| Compound | Space group | Case | Functional | Remark | Result |
|---|---|---|---|---|---|
| Nb3Al | Pm-3n | free-standing 0.63 nm diameter [111] nanowire, 16 atoms per repeat, as Al4Nb12 | r²SCAN | this method missed its lab check on elements' work functions; partly reconstructed from the ideal cut; magnetic here, unlike the bulk, perhaps spuriously; counted from a Fermi level inside its gap | workfunction ϕ 3.57 eV |
| I/Ru(10-10) with 8.7 I atoms nm⁻² adsorbed on the originally clean surface | - | 0.92 nm² supercell | rev-vdW-DF2//r2SCAN+rVV10 | its electronic state is in doubt; r2SCAN+rVV10 missed its lab check on level shifts; r2SCAN+rVV10's magnetism here may be an artefact | vacuum level relative to the Fermi level 4.93 eV; work function change relative to the unmodified surface -0.08 eV |
| O/Ir(111) with 11.8 O atoms nm⁻² adsorbed on the originally clean surface | - | 0.76 nm² supercell | RPBE//r2SCAN+rVV10 | a rebuilt layer, which a real surface needn't reach; r2SCAN+rVV10 missed its lab check on level shifts | vacuum level relative to the Fermi level 6.08 eV; work function change relative to the unmodified surface 0.72 eV |
| initially bare ZrN(100), after adsorbing 1.2 H per nm² | - | 0.84 nm² cell | rev-vdW-DF2//r2SCAN+rVV10 | - | vacuum level relative to the Fermi level 3.45 eV; work function change relative to the unmodified surface 0.73 eV |
| Al3Os2 | I4/mmm | isolated [110] wire in vacuum, 0.63 nm in diameter,, 10 atoms/cell, cell formula Al6Os4 | PBEsol on rescaled r2SCAN geometries | this method missed its lab check on elements' work functions | workfunction ϕ 4.17 eV |
| Al3Pt2 | P-3m1 | isolated [0001] wire in vacuum, 1.25 nm in diameter,, 40 atoms/cell, cell formula Al24Pt16 | r²SCAN | this method missed its lab check on elements' work functions | workfunction ϕ 4.62 eV |
| CH2CHCH2 adlayer on the Al-terminated Ni2Al3(10-11) surface | - | supercell area of 1.21 nm² | rev-vdW-DF2 | - | work function at a coverage of 0.8 per nm² 4.09 eV; average QTAIM (Bader) charge per adsorbate at 0.8 nm⁻² -1.88 e; work function at a coverage of 1.7 per nm² 3.90 eV; average QTAIM (Bader) charge per adsorbate at 1.7 nm⁻² -1.37 e; work function at a coverage of 2.5 per nm² 3.77 eV; average QTAIM (Bader) charge per adsorbate at 2.5 nm⁻² -1.20 e |
| OsAl | Pm-3m | free-standing 1.06 nm thick (110) film, 5 atomic layers | r²SCAN | this method missed its lab check on elements' work functions | workfunction ϕ 4.91 eV |
| surface formed by adsorbing 3.5 S per nm² on clean NiSi(010) (Miller indices in the Pnma cell whose shortest axis is b) | - | 1.13 nm² supercell | r2SCAN+rVV10 | a rebuilt layer, which a real surface needn't reach; the starting surface has a lower form | vacuum level relative to the Fermi level 4.96 eV; work function change relative to the unmodified surface 0.17 eV |
| Al/Cu-terminated η2-CuAl(001) slab (axes b < c < a) with adsorbed atomic H | - | supercell area of 1.23 nm² | rev-vdW-DF2 | lies above a mixture of thinner and denser layers in rev-vdW-DF2 | work function at a coverage of 10.6 per nm² 5.27 eV; average QTAIM (Bader) charge per adsorbate at 10.6 nm⁻² -0.61 e |
| initially clean TiN(100) after adsorption of 11.2 I atoms per nm² | - | 0.71 nm² supercell | RPBE//r2SCAN+rVV10 | a rebuilt layer, which a real surface needn't reach | vacuum level relative to the Fermi level 5.39 eV; work function change relative to the unmodified surface 2.76 eV |
| platinum dialuminide | Fm-3m | isolated [110] wire in vacuum, 1.46 nm in diameter,, 41 atoms/cell, cell formula Al27Pt14 | r²SCAN | this method missed its lab check on elements' work functions | workfunction ϕ 4.27 eV |